Computed values

tetragonal GeRu$_2$SiY (I4mm, no. 107) | HSE06 | density of states within about 0.2 eV of the Fermi energy: 0.366 states/eV per atom
monoclinic AgTe$_2$Tl$_3$ (P2$_1$/c, no. 14), neutral Tl antisite on the Ag site, 24-site supercell, all Δμ = 0 relative to the elemental phases | PBEsol | formation energy: 0.3 eV
trigonal AlB$_3$Ga$_2$N$_6$ (P31m, no. 157) | PBEsol | static ε$_r$: 10
tetragonal Pt$_9$Sc$_2$V (P4/mmm, no. 123), neutral Pt-site vacancy (site 2 of 4), 24-site supercell, all Δμ = 0 relative to the elemental phases | r2SCAN (remark: doubtful: it includes the strain energy of another functional's geometry) | formation energy: 1.6 eV
monoclinic Cl$_6$CsV(010) (C2/m, no. 12), film 17.2 angstroms in thickness | HSE06 | electron affinity χ: 6.0 eV
monoclinic Cs$_4$PdPtTe$_4$ (C2/m, no. 12) | DD-RSH-CAM | calculated band-gap energy: 1.6 eV
trigonal AgAl$_2$Au$_2$Sr(11$\bar{2}$0) (P$\bar{3}$m1, no. 164), film 8.8 angstroms in thickness | PBEsol | density of states within about 0.2 eV of the Fermi energy: 0.494 states/eV per atom
CY$_3$, (11$\bar{2}$0)-oriented slab, thickness ≈ 7 Å, La substituted for the outermost Y | HSE06 | calculated band-gap energy: 0.0 eV
rhombohedral Au$_2$Sn$_3$(10$\bar{1}$1) (R$\bar{3}$c, no. 167), film 5.9 angstroms in thickness | LDA (remark: doubtful: it includes the strain energy of another functional's geometry) | surface energy per unit area: 0.6 J/m^2
monoclinic Cl$_4$HgK$_2$(010) (C2/m, no. 12), film 10.4 angstroms in thickness | WC | VBM depth below vacuum: 7.1 eV
tetragonal GaPd$_2$Y$_2$(100) (P4/mbm, no. 127), film 11.2 angstroms in thickness | HSE06 | vacuum work function: 3.1 eV
monoclinic GeLa$_6$Te$_5$ (C2/m, no. 12) | r2SCAN | lattice parameter a: 7.920 Å | b-axis lattice constant: 13.72 Å | c-axis length: 7.931 Å